1. the gas-phase ligand exchange SiCl(CH3)3 + Si2H6 → SiH(CH3)3 + SiH3SiH2Cl: transition-state theory with Eckart tunneling on PW6B95-D3(BJ)//ωB97X-D3(BJ) (remark: not checked against measurements) log₁₀[k$_∞$(100 °C)/(cm³ molec⁻¹ s⁻¹)] -38.8, log₁₀[k$_∞$(200 °C)/(cm³ molec⁻¹ s⁻¹)] -33.6, log₁₀[k$_∞$(300 °C)/(cm³ molec⁻¹ s⁻¹)] -30.2, log₁₀[k$_∞$(400 °C)/(cm³ molec⁻¹ s⁻¹)] -27.8
2. diamond-cubic Ge (space group Fd-3m), C on Ge's site next to N on Ge's site, at the measured lattice, charge -1: r2SCAN meta-GGA (remark: such values missed their lab check; one k-point can split like atoms by about 0.3 eV) Ge 2p ΔBE (initial state, defective minus perfect crystal, 3-atom average at 2.8 Å from the defect center) 0.29 eV, Ge 2p ΔBE (initial state, defective minus perfect crystal, 3-atom average at 2.9 Å from the defect center) -0.26 eV, Ge 2p ΔBE (initial state, defective minus perfect crystal, 2-atom average at 4.0 Å from the defect center) -0.17 eV, Ge 2p ΔBE (initial state, defective minus perfect crystal, 3-atom average at 5.0 Å from the defect center) -0.25 eV, Ge 2p ΔBE (initial state, defective minus perfect crystal, 3-atom average at 5.1 Å from the defect center) -0.39 eV, Ge 2p ΔBE (initial state, defective minus perfect crystal, 2-atom average at 5.9 Å from the defect center) -0.28 eV
3. Al$_3$Ti growth by thermal ALD on aluminum-terminated Al$_3$Ti(110) from Ti(CH$_3$)Cl$_3$, then the aluminum precursor Al(N(CH$_3$)$_2$)3 and finally H$_2$, doses: 10 Pa for 2 s then 100 Pa for 10 s then 100 Pa for 10 s, with 5 s purges: a mean-field microkinetic model on optB88-vdW//rev-vdW-DF2 (worse than guessing on published processes) (remark: this model missed its lab check; the model has no sink for the precursor's carbon, so any that stays limits growth; saturation is unsure, as dense layers rebuild the surface; no growth of Al3Ti, with solid TiC favoured; that may be false, as this functional puts deposition too far uphill; not yet steady) net GPC (Al, 100 °C) 0.00 atoms/nm², net GPC (Ti, 100 °C) 0.075 atoms/nm², net GPC (Al, 200 °C) 0.00 atoms/nm², net GPC (Ti, 200 °C) 0.11 atoms/nm², net GPC (Al, 300 °C) 0.22 atoms/nm², net GPC (Ti, 300 °C) 0.092 atoms/nm²
4. 2H-MoS2 (P63/mmc) with As on 6.25% of the S sites (2.3×10²¹ cm⁻³), bulk layered crystal, periodic array of neutral dopants, at the undoped r2SCAN+rVV10 lattice, no spin-orbit coupling: r2SCAN on r2SCAN+rVV10 geometries (remark: not checked against measurements; the band is ill-defined at some k-points) unfolded-band spectral weight at k$_F$ 59 %, projection of the band onto As atoms at the Fermi surface 9.7 %, fraction of the band on the replaced host atom prior to doping, at the Fermi surface 2.4 %
5. splitting of N$_2$H$_4$* into 2 NH$_2$* on the ruthenium (0001) facet bearing an acetylacetonate (acac) adlayer of 1.9 ligands per nm², 1.59 nm² cell, acac: acetylacetonate: rev-vdW-DF2 (remark: not checked against measurements) Δ$_r$E for separately adsorbed species -1.07 eV
6. hydrogen-terminated Si(111) surface, reaction BCl3(g) + H* → BCl2* + HCl(g) (exchange with a surface group; the two bonds swap partners) at a surface Si atom, 1.15 nm² cell: transition-state theory on HSE06-D3(BJ)//r2SCAN+rVV10 with a ωB97M-V cluster correction (remark: not checked against measurements) log10 of the number of barrier crossings per second per free site from the gas at 1 Torr and 400 °C -9.7, log10 of the number of barrier crossings per second per free site from the gas at 1 Torr and 600 °C -6.9, log10 of the number of barrier crossings per second per free site from the gas at 1 Torr and 800 °C -5.1, log10 of the number of barrier crossings per second per free site from the gas at 1 Torr and 1000 °C -3.8, log10 of the rate constant (s⁻¹) for reaction from the adsorbed state at 400 °C -1.3, log10 of the rate constant (s⁻¹) for reaction from the adsorbed state at 600 °C 1.8
7. beta-Si3N4 (space group P63/m), Mn on Si's site, charge -1, spin 2, about Cs symmetry, nucleus: Si with 4 N at 1.69 to 1.74 Å, 3.04 Å from the atom with the most spin: r2SCAN on HSE06 geometries Voronoi spin population of the atom 0.014 electrons
8. melt-quenched amorphous InGaZnO$_4$ (quench rate 270 K/ps), O atom (bonded to 1 In, 1 Ga and 2 Zn; 3.16 Å from the defect) at interstitial H (charge -1; as H on metal; nearest metals Zn at 1.6 Å, Zn at 2.0 Å, In at 2.7 Å, Ga at 2.8 Å and Zn at 3.1 Å): HSE06 on r2SCAN geometries (remark: such values missed their lab check; a learned potential made the glass; usually not the lowest form at this charge; includes a lasting rearrangement of the glass) oxygen-17 quadrupolar coupling C_Q 2.52 MHz
9. interstitial O in amorphous In-Ga-Zn oxide (In:Ga:Zn = 5:1:3), at a site where it rests at charge 0 as a peroxide ion, with O bonded to Ga at 1.92 Å, In at 2.46 Å, In at 2.61 Å, and O bonded to Zn at 2.11 Å, In at 2.15 Å, Fermi level at the conduction band minimum, against ½O2: r2SCAN meta-GGA (remark: a learned potential made the glass; not checked against measurements, and a related check on crystals missed; one site in one model) charged-state formation energy (q = 0) 0.92 eV, charged-state formation energy (q = -2) -0.43 eV
10. amorphous In-Ga-Zn-O (In:Ga:Zn = 2:1:1), Ga atom (bonded to 5 O; 3.93 Å from the defect) at an O vacancy (charge +2; the missing O was bonded to 3 In and 1 Zn; nearest metals In at 2.2 Å, In at 2.2 Å, In at 2.4 Å, Zn at 2.9 Å and In at 3.6 Å): LAK on r2SCAN geometries (remark: such values missed their lab check; a learned potential made the glass; includes a lasting rearrangement of the glass) nuclear quadrupole coupling constant C_Q of ⁷¹Ga 12.0 MHz
11. bare TiN(100), C atom (in C8H10O2Ru; bonded to 3 H and C; 5.6 Å above the adsorbate-free surface's top heavy atom) of the adsorbed product of the step Ru(dmbd)(CO)3 → Ru(dmbd)(CO)2* + CO* (dmbd = 2,3-dimethylbutadiene), coverage 0.86 per nm²: r2SCAN ΔSCF on r2SCAN+rVV10 geometries (remark: not checked against measurements; the product may have lower forms) initial-state part of the C 1s shift (relative to C bonded to 3 H and C in gaseous Ru(dmbd)(CO)3, after adding the adsorbate-free surface's work function) -1.37 eV
12. adsorbed IrF$_6$ on Ir(211) with preadsorbed Al at 3.7 atoms/nm², 1.09 nm² cell: rev-vdW-DF2 (remark: the surface itself rearranges; it may split as it lands) nearest surface Al distance from adsorbate Ir 2.98 Å, nearest surface Al distance from adsorbate F 1.73 Å, nearest surface Ir distance from adsorbate F 2.23 Å, longest iridium-fluorine bond length in the adsorbate 2.19 Å
13. bcc W Σ11[1$\bar{1}$0](113) symmetric tilt GB: r2SCAN meta-GGA (remark: not checked against measurements) interfacial work of separation 5.39 J/m²
14. T-phase (P42/nmc) HfO$_2$ (110) film with 6 layers of metal ions and vacuum on both sides, indexed on a 3.6 × 3.6 × 5.2 Å cell, with 1 × (O added as a peroxide) on each face per 26 Å² cell: r2SCAN+rVV10 (remark: not checked against measurements; it may have no barrier to the lower form; the bare film was held to its symmetry; only metastable) surface peroxide formation energy E$_f$ per extra O atom (bare slab reference, O$_2$ reservoir, negative if favorable) -0.248 eV, shift in bulk-based ionization potential from the bare-slab value (averaged over both surfaces) -0.30 eV
15. monoclinic HfO$_2$(010) slab contacted on both sides by TiN(001), with a surplus of 3.7 O atoms nm⁻², Ti atom (bonded to 6 N at 2.10 to 2.15 Å; 4.2 Å into the electrode from the electrode's outer plane) in a stack: r2SCAN meta-GGA (remark: one small model of the interface) ground-state Bader charge of Ti 1.79 e
16. ($\bar{1}$01) twin plane in monoclinic ZrO$_2$: r2SCAN meta-GGA (remark: not checked against measurements) GB energy 0.672 J/m², interfacial excess volume per unit area 0.06 Å
17. Bi + Bi system (two neutral atoms in free space), lowest electronic state found, relative to the separate atoms: scalar-relativistic Hartree-Fock (remark: not checked against measurements) potential energy of interaction with the atoms 1 Å apart 477.8 eV, potential energy of interaction with the atoms 1.1 Å apart 307.3 eV
18. orthorhombic HfO$_2$(100) film on an amorphous Al$_2$O$_3$ substrate, Al atom (bonded to 6 O at 1.79 to 2.18 Å; 0.8 Å into the amorphous Al2O3 from the interface) in a stack: PBEsol ΔSCF on HSE06 geometries (remark: atoms' shifts narrowly missed their lab check; one small model of the interface; the frozen core made Al's shifts 12% off in test molecules) Al 2p XPS peak shift towards higher binding energy from the average position inside the amorphous Al$_2$O$_3$ -0.62 eV, initial-state contribution to the Al 2p core-level shift relative to the mean line inside the amorphous Al$_2$O$_3$ -0.36 eV, final-state (relaxation) component of the Al 2p chemical shift referenced to the mean peak position inside the amorphous Al$_2$O$_3$ -0.26 eV
19. gas-phase DEA pathway of Ru(CO)$_4$(NH$_3$) with Ru(CO)$_4$⁻ as the ionic fragment and NH$_3$ as the neutral fragment: B2GP-PLYP-D3(BJ)//ωB97X-D3(BJ) (remark: not checked against measurements) thermochemical threshold E$_{th}$(0 K) -1.04 eV
20. reaction [In(C$_2$H$_3$N$_3$)(H$_2$O)$_5$]³⁺ ⇌ [In(C$_2$H$_3$N$_3$)(OH)(H$_2$O)$_4$]²⁺ + H⁺ in aqueous solution, ligand, in any protonation state: 1,2,4-triazole: LC-ωPBE-D3(BJ)/SMD//B3LYP-D4 with no outer waters and a literature proton hydration energy (remark: the same calculation in ωB97M-V/SMD missed its lab check; the method's mean absolute error on like measurements is 4.1 log units) pKa value at 25 °C 1.1
21. the reaction NH3* → NH2* + H* on Si-terminated hexagonal MoSi2(10-11): RPBE//rev-vdW-DF2 intrinsic activation energy of the surface step, from the adsorbed reactant 0.95 eV, energy of the activated complex relative to the reactant in the gas phase 0.46 eV
22. pseudomorphic Mo/ZrN(100) with a clean substrate surface, 1 monolayer: r2SCAN+rVV10 work function (WF) 3.65 eV, d$_{min}$(first layer–N_sub) 2.05 Å, QTAIM (Bader) charge per atom of the first layer -0.07 e, unsigned Hirshfeld spin moment per atom in the outermost layer 1.98 μB, top-layer d-band centroid relative to the Fermi energy 0.10 eV
23. an isolated pair of neutral Mo and Os atoms, lowest electronic state found, relative to the separate atoms: scalar-relativistic LDA (remark: not checked against measurements; lacks spin-orbit coupling, which matters here) potential energy of interaction with the atoms 1.1 Å apart 131.1 eV, potential energy of interaction with the atoms 1.2 Å apart 76.40 eV, potential energy of interaction with the atoms 1.3 Å apart 42.49 eV, potential energy of interaction with the atoms 1.4 Å apart 21.66 eV, potential energy of interaction with the atoms 1.5 Å apart 9.031 eV, potential energy of interaction with the atoms 1.6 Å apart 1.556 eV
24. aqueous reaction between H$_3$PO$_4$ and SiF$_3$-F that breaks the Si–F bond, 3 further explicit waters, etchant at 1 mol/L, associative path: r2SCAN-D4/SMD//B3LYP-D4 (remark: this method missed its lab check) ΔG‡ at 25 °C (maximum rise in G from the reactants or any prior minimum) 55.3 kJ/mol, log10 of the Eyring rate constant per bond (s⁻¹) at 25 °C and 1 M etchant 3.1
25. [Ce(SO$_4$)$_2$(H$_2$O)$_5$] dissolved in water, distorted capped square antiprismatic, singlet, ligand bound by 4 sulfuryl O; ligand, in any protonation state: sulfate: ωB97M-V/SMD//B3LYP-D4 with no outer waters intrinsic atomic orbital (IAO) charge of the Ce atom 1.34 e, ⟨q$_{IAO}$(SO$_4$)⟩ per ligand -1.18 e, average IAO charge per water ligand 0.20 e, intrinsic atomic orbital (IAO) charge of the most positive hydrogen 0.436 e
26. SiH$_4$ adsorbed on α-cristobalite SiO$_2$(101) with 4.9 NH$_2$ per nm², coverage 0.61 per nm², intact: r2SCAN+rVV10 (remark: the surface is metastable, as it has a lower form) adsorbate charge state from Bader charge analysis (net charge, electron gain negative) 0.00 e, VL shift upon adsorption 0.21 eV
27. ZrN (zirconium nitride) (space group Fm$\bar{3}$m), migration of the Ti interstitial: HSE06 on r2SCAN geometries (remark: not checked against measurements; a hybrid on so coarse a k-mesh is unreliable in a metal) migration barrier in all three dimensions 0.63 eV
28. aqueous equilibrium [AsO2(OH)2]⁻ + C6H6O2 ⇌ [As(C6H4O2)(OH)4]⁻, ligand, in any protonation state: catecholate: PBE0-D3(BJ)/SMD//B3LYP-D4 with no outer waters (remark: not checked against measurements, and ωB97M-V/SMD's mean absolute error on binding constants is 8.1 log units) decadic logarithm of K$_{eq}$ at 25 °C -0.8
29. Cu$_2$O(100) with a bridging OH density of 5.6 nm⁻², as a model of the native oxide on Cu, reaction Ru(tmm)(CO)3 → Ru(tmm)(CO)2* + CO (Ru(tmm)(CO)3 = tricarbonyl(trimethylenemethane)ruthenium) at a full inhibitor layer of butanethiol (bound by BuSH + OH* → C4H9S* + H2O; 5.6 per nm²), less one molecule per cell,, 1.43 nm² cell, gas at 10 Pa: transition-state theory on HSE06-D3(BJ)//r2SCAN+rVV10 (remark: not checked against measurements; from a constrained structure, not a true saddle; the final products' energy is unknown; with estimated vibrations) log10 of the net rate per site in s⁻¹ at 150 °C, for this reaction in the absence of competing ones -45.3, log10 of the net rate per site in s⁻¹ at 250 °C, for this reaction in the absence of competing ones -36.9, log10 of the net rate per site in s⁻¹ at 350 °C, for this reaction in the absence of competing ones -31.2
30. amorphous In-Ga-Zn-O (In:Ga:Zn = 1:3:6), Zn atom (bonded to 4 O; 3.45 Å from the defect) at an O vacancy holding one H (charge -1; as H on metal; the missing O was bonded to 1 Ga and 3 Zn; nearest metals Ga at 1.8 Å, Zn at 1.9 Å, Zn at 2.2 Å, Zn at 2.6 Å and Zn at 3.3 Å): HSE06 on r2SCAN geometries (remark: such values missed their lab check; a learned potential made the glass; metals trap two of the electrons, and in HSE06 such forms are almost never as stable as charge +1) QCC C_Q for Zn-67 48.2 MHz
31. gaseous AsH2(iPr), name: isopropylarsine: r2SCAN-D4//ωB97X-D3(BJ) (remark: this method's mean absolute error is over its lab check's limit) VIE 9.08 eV
32. third intermediate in the aqueous cleavage of the Si-O bond of SiF3-OB(OH)3⁻ (a cluster model of borosilicate glass) by OH⁻, 3 further explicit waters, etchant at 1 mol/L, associative path; at this point: adduct: ωB97M-V/SMD//B3LYP-D4 (remark: continuum solvation is poor at so high a charge) Wiberg bond order between the central Si and the leaving O 0.38, intrinsic atomic orbital partial charge on the central silicon atom 1.93 e, IAO charge on the leaving O -0.74 e